Crystal & Space group & System & Method & Remark & Result \\
\hline
cesium rubidium gold phosphide CsRbAuP & No. 40 & - & HSE06 & - & calculated minimum vertical band gap 1.550 eV \\
intermetallic La$_{2}$Cu$_{4}$Ga$_{3}$Sn & No. 115 & neutral Cu$_\text{Ga}$ (4-fold site), 30-atom simulation cell, with respect to the elemental phases & r2SCAN & doubtful & defect formation energy 0.75 eV \\
RbScCr2O8 & C2/m & neutral Cr interstitial, 36-atom cell & DD-RSH-CAM & doubtful & calculated largest energy gap near the Fermi level 4.559 eV \\
Ba6IrO2 & C2/m & La substituting for Ba (next to 3 O), 1 in 18 & HSE06 & - & DOS near E$_{F}$ (about ±0.4 eV) 0.579 states/eV per atom \\
hafnium niobium vanadium oxide HfNb$_{2}$VO$_{8}$ & No. 65 & Cl$_\text{O}$ (next to 1 Hf and 2 Nb), substitution level 1/16 & WC & - & DOS near E$_{F}$ (about ±0.4 eV) 0.310 states/eV per atom; spin polarisation near the Fermi level 91.67 %; total spin magnetic moment of the cell 5 μB; highest spin moment of any atom 2.047 μB \\
inverse perovskite TlCa$_3$N & - & Cd dopant on a Ca site, 1 out of 24 & r2SCAN+SOC & doubtful: it includes the strain energy of another functional's geometry & substitution energy E$_{sub}$ 1.49 eV \\
YbNi4P2 & P42/mnm & (001) surface, 5.3 Å film & r2SCAN & doubtful & DOS near E$_{F}$ (about ±0.2 eV) 1.131 states/eV per atom \\
intermetallic ScRh$_{6}$Ga$_{5}$ & No. 12 & Ge$_\text{Ga}$ (site 3 of 3), substitution level 1/15 & r2SCAN & - & lattice parameter a 4.287 Å; unit cell dimension b 12.84 Å; unit-cell edge length c 6.087 Å; average nearest-neighbor distance at the 8-coordinate dopant site 2.568 Å; ΔV$_{atom}$/V$_{atom}$ 0.192 % \\
lanthanum zinc aluminum silicide La$_{3}$ZnAl$_{3}$Si$_{2}$ & No. 189 & (10$\bar{1}$0) surface plane, d$_{slab}$ = 6.2 Å & LDA & - & work function 2.76 eV \\
ScHfN2 & R-3m & (11-20) surface, 9.5 Å film & r2SCAN & - & work function 2.82 eV \\
IrAl3 & P63/mmc & Ga substituting for Al (11-fold site), 1.85% Ga & r2SCAN & - & lattice parameter a 4.271 Å; unit-cell edge length c 7.745 Å; average nearest-neighbor distance at the 11-coordinate dopant site 2.757 Å; ΔV$_{atom}$/V$_{atom}$ 0.039 % \\
S3 Se2 Y6 & No. 12 & - & r2SCAN+SOC & - & DOS near E$_{F}$ (about ±0.4 eV) 0.573 states/eV per atom \\
intermetallic V$_{9}$W & No. 11 & - & HSE06 & - & DOS near E$_{F}$ (about ±0.4 eV) 1.161 states/eV per atom \\
FeB-type TiB & - & F$_\text{B}$, substitution level 1/16 & r2SCAN & - & substitution energy E$_{sub}$ -0.47 eV \\
Mg2CdTe3 & Cc & (010) surface, 20.5 Å film & HSE06 & - & average nearest-neighbour interatomic distance 2.780 Å; distance between the top and bottom atomic planes of the slab 18.71 Å; smallest interatomic separation 2.727 Å \\
mercury zinc sulfide Hg$_{4}$ZnS$_{5}$ & No. 119 & (1 0 0) surface plane, d$_{slab}$ = 8.1 Å & LDA & - & IP 5.74 eV \\